(11-20) face of alpha-AlF3, reaction Al(Me2amd)2* + F* → Al vacancy + AlF(Me2amd)2(g) (Me2amd = N,N'-dimethylacetamidinate) at a top Al atom (originally bonded to 5 F), surface area of 1.39 nm² per cell | ωB97M-V//r2SCAN+rVV10 (remark: not checked against measurements) | energy to desorb the etch product: 5.72 eV
(-111) face of β-ZrF4, reaction Zr(hfac)3* + F* → Zr vacancy + ZrF(hfac)3(g) at a top Zr atom (originally bonded to 6 F), surface area of 1.80 nm² per cell | RPBE//r2SCAN+rVV10 (remark: not checked against measurements; a state may be metastable) | energy to desorb the etch product: -1.26 eV